Calculated properties

amorphous InGaZnO$_4$ with a low mass density of 4.75 g cm⁻³, Zn atom (bonded to 4 O at 1.87 to 2.11 Å), no defects, quench #3
functional: LAK on r2SCAN geometries
remark: such values missed their lab check; a learned potential made the glass
C_Q (e²qQ/h) of ⁶⁷Zn: -28.1 MHz

α-cristobalite SiO$_2$(101) slab with single (Q3) silanols at a coverage of 4.9 nm⁻², Hf atom (in C8H22HfN3; bonded to 3 N, and to 2 O of the surface) of the adsorbed product of the step O-Hf(NEt2)3* + NH3 → O-Hf(NH2)(NEt2)2* + HNEt2 (earlier: Hf(NEt2)4 binds at O-H and loses NEt2 as HNEt2), adsorbate coverage of 0.61 per nm²
functional: PBEsol ΔSCF on r2SCAN+rVV10 geometries
remark: not checked against measurements; the product may have lower forms; less sure for a transition metal in a compound
core-level Hf 4f7/2 binding-energy shift (relative to Hf bonded to 4 N in gaseous Hf(NEt2)4): 0.91 eV

wurtzite zinc monoxide (P6$_3$mc), Au incorporated on the Zn sublattice, charge -1, atom: O with 3 Zn at 1.92 to 2.00 Å and 1 Au at 2.06 Å, 2.1 Å from the defect
functional: DFT-r2SCAN
net Bader charge on O in the ground state: -1.15 e
O Bader charge variation ΔQ with respect to the perfect lattice: 0.12 e

gaseous MnI(CO)⁺, sextet, cation of: carbonyliodomanganese
functional: ωB97X-D3(BJ)
Mn partial atomic charge (Hirshfeld): 0.69 e
I partial atomic charge (Hirshfeld): 0.01 e
sum of Hirshfeld atomic charges over the CO ligand: 0.31 e
Hirshfeld ρ$_s$(Mn): 4.75
Hirshfeld ρ$_s$(I): 0.19
carbonyl ligand Hirshfeld spin population: 0.07

the gas-phase addition MoO2Br2 + H2 → MoH(O)(OH)Br2
functional: ωB97M-V//ωB97X-D3(BJ)
remark: not checked against measurements
singlet TS enthalpy relative to isolated reactants (T = 298 K): 175.6 kJ mol⁻¹

aqueous conversion of [Ni(C6H5O3)(H2O)4]⁺ (octahedral, triplet, ligand bound by 1 carbonyl O and 1 phenolic O) to [Ni(C6H5O3)(H2O)3]⁺ (square pyramidal, triplet, ligand bound by 1 carbonyl O and 1 phenolic O), balanced by liquid water; ligand, in any protonation state: maltolate
functional: PBE0-D3(BJ)/SMD//B3LYP-D4 with no outer waters
remark: not checked against measurements
standard Gibbs free energy change at 25 °C: 15.6 kJ mol⁻¹

reaction Co(acac)3(g) + SiH3N(CH3)2(g) → CoSi(s) + 2 CH2CCHCCH(g) + HCN(g) + 6 CO(g) + 21/2 H2(g), acac: acetylacetonate
functional: ωB97M-V with measured sublimation enthalpies and rev-vdW-DF2's formation energy of the solid
remark: this method missed its lab check
ΔH_298K for the reaction: 15.22 eV

buckled-dimer p(2×2) phase of the clean (100) face of germanium, reaction SiH2Cl2 → SiH2Cl* + Cl*, 1.28 nm² supercell
functional: HSE06-D3(BJ)//r2SCAN+rVV10
remark: r2SCAN+rVV10 missed its lab check on barriers; a lower path may exist
energy barrier with respect to the adsorbed state: 0.31 eV
saddle-point energy relative to the isolated reactants: -0.35 eV

amorphous multicomponent oxide with In, Ga and Zn cations in a mole ratio of 1:3:6, O atom (neighbours Ga at 1.83 Å (which has 3 O), Ga at 2.04 Å (5 O), In at 2.17 Å (5 O), Zn at 2.39 Å (5 O); 3.08 Å from the defect) at an O vacancy (charge +1; the missing O was bonded to 2 Ga and 1 Zn; nearest metals Ga at 1.7 Å, Ga at 1.8 Å, Zn at 2.6 Å, Zn at 3.2 Å and Ga at 3.3 Å)
functional: LAK on r2SCAN geometries
remark: a learned potential made the glass; this form is never the stable one in HSE06
s contribution to the local spin moment in the PAW sphere: 0.003 electrons
p-projected spin density integrated over the atomic PAW sphere: 0.066 electrons

rearranged amorphous Si$_3$N$_4$ with F and NH, one impact of a neutral 50 eV Ar atom, incident along the normal, on a line that passes 1.77 Å from H 0.7 Å above the top and 1.30 Å from N at the top, slab at 0 K
functional: RPBE on r2SCAN geometries
remark: not checked against measurements; a longer run might end differently; one trajectory, not a mean; a learned potential made the glass
net energy change of the relaxed slab plus any departed species at rest, relative to the pristine slab and the free projectile: 6.47 eV

single silver adatom on the bare NiSi(010) surface indexed in the Pnma setting with b as the smallest lattice parameter
functional: transition-state theory on rev-vdW-DF2 with r2SCAN+rVV10's prefactor
remark: the same calculation in r2SCAN+rVV10 missed its lab check on barriers; the thin slab distorts; the surface is metastable, as it has a lower form
hop frequency per pathway in the second easiest direction at 25 °C: 9.6 s⁻¹
hop frequency per pathway in the second easiest direction at 100 °C: 1900 s⁻¹
hop frequency per pathway in the second easiest direction at 250 °C: 760000 s⁻¹
hop frequency per pathway in the second easiest direction at 400 °C: 2.1e+07 s⁻¹

clean Si(001)-2x1, reaction PH3(g) → PH2* + H* (dissociative adsorption; PH2 goes to the Si atom and H to the Ga atom) at the two atoms of one dimer (bare Si and bare Ga), 2.36 nm² surface cell
functional: r2SCAN+rVV10
remark: this method missed its lab check on barriers; the adsorbed state is at another site
activation energy with respect to the adsorbed reactant: 1.19 eV

hexafluoroacetylacetone (enol) adsorbed on hydroxylated monoclinic ZrO2(-111), with 4.5 bridging OH per nm², coverage 0.75 per nm², intact
functional: HSE06-D3//r2SCAN+rVV10
remark: not checked against measurements; at best metastable, as a reacted form is lower in r2SCAN+rVV10; a bond of the surface opens
adsorption energy (negative if bound): -1.74 eV

CNC(CH2)NC* fragmentation step giving CH2CNC* + CN* on an Ni(111) slab
functional: rev-vdW-DF2
remark: not checked against measurements
ΔE of reaction with adsorbates at infinite separation: 0.76 eV

TiN(111), with a full layer of F in the places of the next N
functional: r2SCAN ΔSCF on r2SCAN+rVV10 geometries
remark: its lab check passed, but had no case like this; an idealized termination
E$_B$(N 1s) in the bulk (interior line, E$_F$ = 0, calibrated to one experimental peak): 397.22 eV

the aqueous conversion of [MoF3(OH)(H2O)2] (distorted octahedral, triplet) to [MoF3(OH)(H2O)] (trigonal bipyramidal, triplet), balanced by liquid water
functional: LC-ωPBE-D3(BJ)/SMD//B3LYP-D4 with no outer waters
remark: not checked against measurements
standard Gibbs free energy change at 25 °C: 21.6 kJ mol⁻¹

zinc solute at the Σ11[1$\bar{1}$0](113) symmetrical tilt grain boundary in face-centered cubic iridium, 0.86 nm² per solute atom
functional: DFT-r2SCAN
remark: not checked against measurements
surface segregation energy from a substitutional site in bulk Ir, solute left at its as-cleaved site (negative if bound): -0.95 eV

HCN on Al/Sc-terminated Al$_3$Sc(111)
functional: detailed balance with unit sticking on RPBE//rev-vdW-DF2
remark: the same calculation in rev-vdW-DF2 missed its lab check on binding energies
lg(k$_{des}$/s⁻¹) at T = 200 °C: 7.7
lg(k$_{des}$/s⁻¹) at T = 300 °C: 9.3
lg(k$_{des}$/s⁻¹) at T = 400 °C: 10.4

bare tungsten(110), reaction Mo(NtBu)2(NMe2)2 → Mo(NtBu)(NMe2)2* + NtBu* (Mo(NtBu)2(NMe2)2 = bis(tert-butylimido)bis(dimethylamido)molybdenum) at a full inhibitor layer of ethanol (bound by EtOH → C2H5O* + ½ H2; 6.7 per nm²), 1.48 nm² slab cell, gas phase at 10 Pa
functional: transition-state theory on optB88-vdW//r2SCAN+rVV10
remark: not checked against measurements; a structure isn't fully relaxed; from a constrained structure, not a true saddle; its electronic state is in doubt; the final products' energy is unknown; the inhibitors move aside, over an unknown barrier; with estimated vibrations
log10 of the net rate per site in s⁻¹ at 150 °C, ignoring competing reactions: -84.6
log10 of the net rate per site in s⁻¹ at 250 °C, ignoring competing reactions: -69.7
log10 of the net rate per site in s⁻¹ at 350 °C, ignoring competing reactions: -59.5

anatase cell of 16 TiO$_2$ units with Be occupying 1 of the Ti sites and 1 of the interstitial sites, most stable of the configurations tested, unstressed, P1 space group, axes in the ideal anatase setting with a ≤ b
functional: PBEsol on r2SCAN+rVV10 geometries
remark: this method missed its lab check
high-frequency dielectric constant along a: 6.12
b-axis optical permittivity: 6.51
ε$_∞$ (E ∥ c): 5.90

amorphous In-Ga-Zn oxide (In:Ga:Zn = 1:2:1), O atom (neighbours Ga at 1.83 Å (which has 3 O), Zn at 1.99 Å (4 O), In at 2.12 Å (5 O); 2.9 Å from the defect) at an O vacancy holding one H (charge 0; as H on metal; the missing O was bonded to 1 In, 2 Ga and 1 Zn; nearest metals Ga at 1.7 Å, In at 1.8 Å, Ga at 2.1 Å, Zn at 2.6 Å and Zn at 3.6 Å)
functional: HSE06 on r2SCAN geometries
remark: not checked against measurements; a learned potential made the glass; this form is never the stable one in HSE06
isotropic hyperfine interaction constant of the ¹⁷O nucleus: -36.6 MHz
smallest-magnitude principal value of the ¹⁷O hyperfine tensor: -25.2 MHz
¹⁷O HFC tensor principal value of intermediate magnitude: -25.8 MHz
largest-magnitude ¹⁷O A-tensor principal component: -58.8 MHz

amorphous HfO$_2$ network, one H2O molecule, min.-energy site, 1 cell, d(center–nearest atom) = 2.1 Å in pristine glass, min. contact d(H···O) = 1.33 Å
functional: r2SCAN+rVV10
remark: not checked against measurements; a learned potential made the glass; for the intact gas, which may also react with the glass
ΔE$_{sol}$ (free gas → dissolved state, negative if exothermic): -0.39 eV
zero-point vibrational energy (ZPVE) correction to the solution energy: 0.10 eV

the gas-phase reaction BMe2(hfac) → BMe2 + hfac, hfac: hexafluoroacetylacetonato
functional: a collision-limit estimate on CCSD(T)//PBE0-D3(BJ)
remark: not checked against measurements
log10 of the upper limit to the high-pressure-limit rate constant (s⁻¹) at 200 °C: -38.9
log10 of the upper limit to the high-pressure-limit rate constant (s⁻¹) at 300 °C: -28.3
log10 of the upper limit to the high-pressure-limit rate constant (s⁻¹) at 400 °C: -20.9

orthorhombic CoSi$_2$Y (Cmcm), r2SCAN-optimized geometry with lattice parameters c < a < b
functional: r2SCAN+SOC
areal ballistic conductance for transport normal to the (111) plane: 0.683 ×10¹⁵ S/m²

gas-phase DI channel e⁻ + ZnCl(NC$_4$H$_8$) → 2e⁻ + Zn(NC$_4$H$_8$)⁺ + Cl, ligand: pyrrolidino
functional: r2SCAN-D4//ωB97X-D3(BJ)
remark: not checked against measurements
thermodynamic energy threshold E$_{thr}$ at 0 K: 11.42 eV

dissociation of adsorbed N$_2$H$_4$ into adsorbed NH$_2$NH and H on O-precovered Mo(110) (10.7 O atoms per nm²), surface cell area 1.12 nm²
functional: rev-vdW-DF2
remark: the layer has a lower arrangement that the search missed; the barrier may be too high, as the path starts above the reactants' lowest state
transition-state N–H bond length for the bond being broken: 1.32 Å
magnitude of the imaginary frequency at the transition state in the rigid-slab approximation: 1245 cm-1
net QTAIM charge on the adsorbate in the transition state: -0.08 e
change in forward activation energy on including zero-point energy: -0.17 eV

second transition state in the aqueous cleavage of the Ge-O bond of GeCl3-OGeH3 (a cluster model of GeO2) by H2O2 (keeping its O-O bond), 3 further explicit waters, etchant at 1 mol/L, associative path; at this point: H transfer
functional: ωB97M-V/SMD//B3LYP-D4
Ge–O(leaving group) Wiberg bond index: 0.75
partial charge on the central Ge from IAO population analysis: 1.27 e
partial charge on the leaving oxygen from intrinsic atomic orbital analysis: -0.89 e

short-circuited SrVO$_3$/KNbO$_3$/SrVO$_3$ (001) capacitor with a tetragonal P4mm film and VO$_2$-terminated electrodes, 17 cation layers, KO-terminated, cubic perovskite SrVO$_3$ strained to match the film, abrupt interfaces, single domain
functional: r2SCAN+rVV10
remark: not checked against measurements; sensitive to the k-mesh; sensitive to spin; carriers spilled into the film in r2SCAN+rVV10, so barriers and fields reflect a pinned band edge, not the interface
electric displacement field at the center of the film: 35.3 μC/cm²

gaseous AuCl(PMe3), name: chloro(trimethylphosphine)gold
functional: r2SCAN-D4//ωB97X-D3(BJ)
remark: not checked against measurements; the ion is at best metastable
vertical electron detachment energy of the weakly bound anionic fragment complex: 2.71 eV

GaN(0001) surface with 3/4 ML OH and 1/4 ML H$_2$O atop Ga, after substitution of F for 8.6 OH per nm², 1.05 nm² surface cell
functional: rev-vdW-DF2//r2SCAN+rVV10
remark: the polar slab has an unscreened field; the starting surface has a lower form
ΔE$_{vac}$ vs. the unmodified surface (referenced to the potential deep in the slab): 1.68 eV

adsorbate-free (111) surface of CoSi$_2$ with Si/Co/Si as its top three atomic layers, Al atom (bonded to 3 C, and to Si and Co of the surface) of intact adsorbed AlMe3, adsorbate coverage of 0.91 per nm²
functional: PBEsol ΔSCF on r2SCAN+rVV10 geometries
remark: its lab check passed, but had no case like this; its calibration, in a metal, may not carry over; at best metastable, as a reacted form is lower
Al 2p3/2 core-level binding energy (CLBE, Fermi-level reference, aligned to one measured peak): 72.54 eV

P-doped Σ7 (21$\bar{3}$0)[0001] symmetric tilt grain boundary of hcp Ru, solute at the Ru site with the most free volume, 1 atom per 0.61 nm²
functional: DFT-r2SCAN
remark: this method missed its lab check
segregation energy ΔE$_{seg}$ from a bulk Ru substitutional site (negative if bound): -0.76 eV